First-principles data

HfO$_{2}$(001) (monoclinic, fluorinated, bridging F: 7.6 nm⁻²), Cl atom (bonded to B, and to Hf of the surface) of intact adsorbed BCl3, adsorbed at a surface density of 0.95 × 10¹⁴ per cm² by PBEsol ΔSCF on r2SCAN+rVV10 geometries (remark: not checked against measurements; one of several forms of this termination; the surface is metastable, as it has a lower form; partly dissociated, with a bond stretched by over 18%) → Cl 2p3/2 binding energy minus that of Cl bonded to B in gaseous BCl$_{3}$ -2.46 eV
addition Ta((CH$_{3}$)$_{3}$CN)(N(CH$_{3}$)$_{2}$)3(g) + BCl$_{3}$(g) → Ta(BCl$_{2}$NC(CH$_{3}$)$_{3}$)(N(CH$_{3}$)$_{2}$)3Cl(g) by transition-state theory with Eckart tunneling on ωB97M-V//ωB97X-D3(BJ) (remark: not checked against measurements; a lower saddle may exist; overstated, as the saddle lies below the reactants; may be far slower at low pressure) → log₁₀ of the rate coefficient in cm³ molecule⁻¹ s⁻¹ at 100 °C in the high-pressure limit -14.5, log₁₀ of the rate coefficient in cm³ molecule⁻¹ s⁻¹ at 200 °C in the high-pressure limit -14.7, log₁₀ of the rate coefficient in cm³ molecule⁻¹ s⁻¹ at 300 °C in the high-pressure limit -14.9, log₁₀ of the rate coefficient in cm³ molecule⁻¹ s⁻¹ at 400 °C in the high-pressure limit -14.9
reaction SeH(NiPr$_{2}$)(g) + e⁻ → SeH⁻(g) + NiPr$_{2}$(g) by B2GP-PLYP-D3(BJ)//ωB97X-D3(BJ) (remark: not checked against measurements) → thermodynamic threshold (T = 0 K) -0.14 eV
alpha-cristobalite SiO$_{2}$ (101) surface carrying 4.9 × 10¹⁴ single silanols/cm², band of the bend of OH bonded to Si (mixed with the rock of CH3 bonded to N; the higher in wavenumber of 2 such; one mode per cell) at the reacting site after the step O-HfCl3* + MeNH2 → O-HfCl2(NHMe)* + HCl (earlier: HfCl4 binds at O-H and loses Cl as HCl), computational cell 1.6 nm² in area by rev-vdW-DF2 (remark: such values missed their lab check in r2SCAN+rVV10; the product may have lower forms) → harmonic vibrational frequency 1129 1/cm
alpha-quartz GeO$_{2}$ (space group P3$_{1}$21), interstitial Pd atom, at the energy minimum of the migration path by PBEsol (remark: a rival form or path lies close; not checked against measurements) → relaxation volume in charge state 0 17.9 Å3
interfacial F in the Ru(0001)/β-Si$_{3}$N$_{4}$(0001) coincidence-lattice supercell, Γ = 1/1.58 atoms/nm², 25:3 interface supercell, twisted by 30°, Si$_{3}$N$_{4}$ lattice strained 2.6% and 2.6% by r²SCAN (remark: not checked against measurements; an idealized interface, with no sites tried inside the Si3N4; the fracture surfaces are metastable) → fracture-surface segregation energy of a solute in Ru, from a bulk substitutional site to the Ru fracture surface, negative if bound -5.03 eV
monoclinic Ga$_{2}$O$_{3}$, Ga-site Sb, at the Ga site with 6 O neighbors (average distance 2.00 Å), spin moment 1 μB in the +1 charge state and 0 μB in the 0 charge state by r²SCAN (remark: one charge is never the lowest (negative U); the host also self-traps holes; such values missed their lab check) → PL band width W(0 K) for hole capture by the 0 state 0.56 eV
bare TiN (100) substrate, C atom (bonded to H and 2 C; one of 3 alike) of intact adsorbed MgCp2, adsorbed at a surface density of 0.86 × 10¹⁴ per cm² by PBEsol ΔSCF on r2SCAN+rVV10 geometries (remark: its lab check passed, but had no case like this; partly dissociated, with a bond stretched by over 18%) → C 1s core-level binding energy (CLBE, Fermi-level reference, aligned to one measured peak) 284.76 eV
hydroxyl-covered anatase TiO$_{2}$(001) with a terminal OH density of 4.7 × 10¹⁴ cm⁻², Ti atom (bonded to 4 Cl, and to O of the surface) of intact adsorbed TiCl4, adsorbed at a surface density of 0.78 × 10¹⁴ per cm² by HSE06 ΔSCF on r2SCAN+rVV10 geometries (remark: its lab check passed, but had no case like this; the real surface's full reconstruction is left out; a bond of the surface opens; less sure, as electrons probably drifted into a level that the hole pulls down; less sure for a transition metal in a compound) → ΔE$_{B}$(Ti 2p3/2) relative to the substrate line -0.07 eV
O interstitial near the amorphous HfO$_{2}$/amorphous In$_{3}$GaZn$_{2}$O$_{8}$ interface, host a-In$_{3}$GaZn$_{2}$O$_{8}$, depth from interface 2: 5.4 Å, bonded neighbors: 2 O at q = +2, 2 In and 1 Zn at q = -2, Fermi level: VBM of a-In$_{3}$GaZn$_{2}$O$_{8}$, reservoir: O$_{2}$ molecules by HSE06 (remark: one site in one model; its depth differs with its charge; not checked against measurements) → formation energy of the defect with charge q = +2 -0.43 eV, formation energy of the defect with charge q = +1 0.54 eV
TiRu (space group Pm$\bar{3}$m), Ga diffusion by exchange with a vacancy, on the Ru sublattice, in a pair with one Ru vacancy by r²SCAN → Bader charge on Ga at the saddle point -0.86 e, magnetic moment of Ga at the transition state 0 Bohr magnetons, saddle-point relaxation volume 3.4 Å3, d$_{min}$(Ga-Ti) at the TS 2.68 Å, d$_{min}$(Ga-Ru) at the TS 2.98 Å
Al$_{2}$Cu (space group I4/mcm), randomly placed S atoms on Al sites, 18% of Al sites, equivalent to 11.9 per 100 total lattice sites by LDA on PBEsol geometries (remark: the lattice partly rebuilt itself on relaxing) → density of states at the Fermi level 0.29 states/(eV atom)
Zr$_{2}$Al$_{2}$O$_{7}$ in the amorphous state, one N2 molecule, at one cell's bottleneck, in a ring of 1 Al, 3 Zr and 4 O atoms, centred 1.84 Å from the nearest atom of the undisturbed glass, closest contact N to O 2.18 Å by r2SCAN on r2SCAN+rVV10 geometries (remark: not checked against measurements; a learned potential made the glass; bonds of the glass change; for the intact gas, which may also react with the glass; the gas is partly an ion, which semilocal DFT favours; the barrier is only a lower bound for its path; a lower path may be missing) → activation energy for permeation, from the gas phase to the top of the easiest path through the glass 5.20 eV, diffusion activation energy E$_{D}$ (maximum along the most favourable pathway through the glass, measured from the most stable site) 3.72 eV
the first intermediate in the aqueous cleavage of the Ge-O bond of Ge(OH)-OGeOH (a cluster model of GeO) by H2O2 (keeping its O-O bond), 3 further explicit waters, etchant at 1 mol/L, associative path; at this point: adduct by B3LYP-D4/C-PCM → Ge–O distance to the leaving group 1.894 Å
a single Pd adatom on monolayer 1T-PtSe2 by r2SCAN+rVV10 (remark: this method missed its lab check on barriers) → E$_{d}$ (hopping, easiest direction) 0.194 eV
gas-phase protolysis Ru(C2H5)Cp(CO)2 + PH3 → Ru(PH2)Cp(CO)2 + C2H6 by ωB97M-V//ωB97X-D3(BJ) (remark: this method missed its lab check on activation energies; part of the path wasn't followed, so the barrier may be higher) → Δ‡H at 298 K (singlet PES, referenced to separated reactants) 197.1 kJ mol⁻¹
zinc-blende GaSb, interstitial Mg atom, +2 charge state, 1 × 10²⁰ defects per cm³, excluding phonon scattering by free carriers by PBEsol (partly with r2SCAN force constants) + T-matrix and Boltzmann transport (remark: the same calculation in r2SCAN missed its lab check on dopants that give free carriers; the defect's scattering is probably a little low; the host's gap nearly or wholly closes in this functional) → lattice thermal conductivity κ$_{L}$ at 300 K for a boundary mean free path of 20 nm 3.35 W/m-K, lattice thermal conductivity κ$_{L}$ at 300 K for a boundary mean free path of 100 nm 7.04 W/m-K, lattice thermal conductivity κ$_{L}$ at 300 K for a boundary mean free path of 1000 nm 14.6 W/m-K
surface reaction Si$_{2}$H$_{6}$_ad → SiH$_{3}$SiH$_{2}$_ad + H_ad on Si-terminated Mo$_{3}$Si(110) in the presence of 7.4 coadsorbed Br per nm², slab area 1.35 × 10⁻¹⁴ cm² per cell by r2SCAN+rVV10//rev-vdW-DF2 (remark: the same calculation in rev-vdW-DF2 missed its lab check on clean surfaces' barriers; the layer rearranges into a higher form than its reference, and a lower one may exist; it binds differently on the clean surface) → transition-state destabilisation relative to the clean surface, both energies referenced to the gas (positive = less stable) 2.04 eV
polar orthorhombic (Pca21) ZrO2 with Zn on 3.12% of the cation sites and compensating vacancies on 1.56% of the O sites, (001) film at +2% biaxial strain, one quasi-random Zr31ZnO63 cell, uniform polarization reversal through the tetragonal structure by HSE06 on r2SCAN+rVV10 geometries (remark: not checked against measurements; the path passes a structure below both polar states; the tetragonal structure is no minimum here, so the path may pass by others) → barrier height for polarization switching 30.4 meV per formula unit
gas-phase dissociative electron attachment e⁻ + WO2H(OiPr) → WO2H + OiPr⁻ by CCSD(T)//ωB97X-D3(BJ) (remark: not checked against measurements; some of this molecule's thresholds have a large triples correction) → thermodynamic threshold (T = 0 K) 3.38 eV
(0001) GaN capped with Al$_{2}$SiO$_{5}$, Ga dangling bond (backed by three N) with added F (charge 0; 0.2 Å into the GaN from the interface at the Ga face (0001) of GaN; nearest its centre are F at 0.9 Å, Ga at 0.9 Å and N at 2.1 Å) in a stack by PBEsol on HSE06 geometries (remark: atoms' shifts narrowly missed their lab check; one small model of the interface) → defect-induced initial-state Ga 2p core-level shift for one atom 0.9 Å from the defect center 0.35 eV, defect-induced initial-state N 1s core-level shift for one atom 2.1 Å from the defect center 0.19 eV, defect-induced initial-state N 1s core-level shift for one atom 2.3 Å from the defect center 0.20 eV, defect-induced initial-state N 1s core-level shift for one atom 2.6 Å from the defect center 0.25 eV, defect-induced initial-state O 1s core-level shift for one atom 2.8 Å from the defect center -0.19 eV, defect-induced initial-state Ga 2p core-level shift for one atom 2.9 Å from the defect center 0.02 eV
gaseous MnCp(CO)(N2), name: carbonyl(cyclopentadienyl)(dinitrogen)manganese by ωB97M-V//ωB97X-D3(BJ) (remark: not checked against measurements; a ground state's spin is unsure) → vertical ionisation energy (VIE) 6.63 eV, adiabatic ionization energy 6.04 eV
hexagonal BN, B-site Mg, N↑ − N↓ equivalent to 2 μB at q = +1 and 1 μB at q = 0 by r²SCAN (remark: it has rearranged away from the named sites; the carrier changes its orbital on the way; such barriers missed their lab check, and real ones can be far lower) → nonradiative hole capture barrier in the Marcus approximation, charge state 0 before capture 0.00 eV
amorphous multicomponent oxide with In, Ga and Zn cations in a mole ratio of 2:3:1, O atom (neighbours Ga at 1.79 Å (which has 4 O), In at 2.08 Å (5 O), In at 2.11 Å (6 O)), quenched structure 8, no defects by r2SCAN ΔSCF (remark: not checked against measurements; a learned potential made the glass) → O 1s BE shift vs. mean O BE of the defect-free film -0.02 eV
adsorbate-free RuO$_{2}$(110), etch step ClF3(g) → ClF (near the surface, with no covalent bond to it) + 2 F (each on 1 Ru) (ClF3 breaking its Cl-F bond), periodic surface cell, 1.18 nm² in area by rev-vdW-DF2//r2SCAN+rVV10 (remark: not checked against measurements; its electronic state is in doubt; r2SCAN+rVV10's magnetism here may be an artefact) → reaction energy ΔE$_{r}$ from the isolated reactants to the product -4.29 eV
a single Co adatom on Zr(0001) by PBEsol (remark: the same calculation in r2SCAN+rVV10 missed its lab check on barriers; the adatom is metastable, as it's lower once it enters or rearranges the surface; functionals disagree on its spin) → E$_{d}$ (hopping, easiest direction) 0.386 eV
orthorhombic (Pca2_1) Hf$_{0.5}$Zr$_{0.5}$O$_{2}$(001) ferroelectric capacitor with W(110) electrodes at zero bias, 8 cation planes thick, ordered alloy, bcc W strained to fit the film, abrupt single-domain model, polarization counted from cubic fluorite, with Ti in place of all the outermost cations at its top interface, polarized toward the top interface by RPBE on r2SCAN+rVV10 geometries (remark: not checked against measurements) → E$_{⊥}$ in the film (normal to the film plane, negative if opposing P) 3.2 MV/cm
breaking of the germanium–germanium bond in GeH(GeH$_{3}$)$_{2}$-GeH$_{3}$ (a molecular model of germanium) by the HF$_{2}$⁻ anion with the NH$_{4}$⁺ cation in water, 3 more waters included explicitly, 1 mol dm⁻³ etchant with its components already associated, proceeds directly with no adduct by PBE0-D3(BJ)/SMD//B3LYP-D4 (remark: this method missed its lab check; rough, as its top isn't a saddle; ωB97M-V's barriers for Ge and SiGe are far above those from measured etch rates) → Gibbs energy of activation at 25 °C taken as the largest increase from the reactants or any preceding minimum 163.6 kJ mol⁻¹, log10 of the Eyring rate constant per bond (s⁻¹) at 25 °C and 1 M preassociated etchant -15.9
bare zinc-blende ZnS(110), recoil ejection of Zn from the surface, primary knock-on atom Zn, 0.56 Å deeper than the outermost atom, 3 Zn–S bonds to the slab, directed along the normal toward vacuum, 1.22 nm² cell, 0 K by HSE06 on r2SCAN geometries (remark: not checked against measurements) → energy to remove a neutral Zn atom to infinity without relaxation 5.36 eV
Rh (space group Fm$\bar{3}$m), solute Al on the (111) surface, unreconstructed stepped (332) surface with 12.3 Å wide terraces separated by close-packed, {111}-microfaceted B steps, one Al every 8.0 Å along the step direction by r2SCAN+rVV10 on rescaled PBEsol geometries (remark: this method missed its lab check; run without spin, though the metal is nearly magnetic) → step-edge binding energy E$_{b}$ (most favourable terrace site to most favourable step site, positive for attraction to the step) 0.19 eV, change in step energy per unit length on moving Al from the terrace to the step -24 meV/Å, log₁₀ of the step/terrace Boltzmann population ratio per site at 25 °C (lowest-energy site of each, dilute limit) 3.3, log₁₀ of the step/terrace Boltzmann population ratio per site at 200 °C (lowest-energy site of each, dilute limit) 2.1, log₁₀ of the step/terrace Boltzmann population ratio per site at 400 °C (lowest-energy site of each, dilute limit) 1.4
single-layer HfS$_{2}$ stacked on polar single-layer CuBiP$_{2}$S$_{6}$, commensurate √3×√3/1×1 stack, 30° relative rotation, matching strain applied to the polar layer, its dipole moment directed away from HfS$_{2}$, which faces its copper-free side by HSE06 on r2SCAN+rVV10 geometries (remark: not checked against measurements) → computed VBM–CBM gap 1.85 eV
w-AlN, N-site C adjacent to Al-site Ge, q = -2 by r²SCAN (remark: such values missed their lab check) → initial-state N 1s core-level binding-energy shift relative to the perfect crystal, averaged over 2 atoms 2.5 Å from the defect center -1.19 eV, initial-state N 1s core-level binding-energy shift relative to the perfect crystal (single atom 3.0 Å from the defect center, lower value of the 2 inequivalent sites at that distance) -2.20 eV, N 1s BE shift vs. defect-free bulk in the initial-state approximation (single atom 3.0 Å from the defect centre, higher-valued of 2 environments at this distance) -0.93 eV, initial-state N 1s core-level binding-energy shift relative to the perfect crystal, averaged over 2 atoms 3.3 Å from the defect center -0.88 eV, initial-state N 1s core-level shift ΔE$_{B}$ with respect to the perfect crystal for the atom at 4.9 Å from the defect centre -1.32 eV, initial-state N 1s core-level binding-energy shift relative to the perfect crystal, averaged over 2 atoms 5.3 Å from the defect center -1.21 eV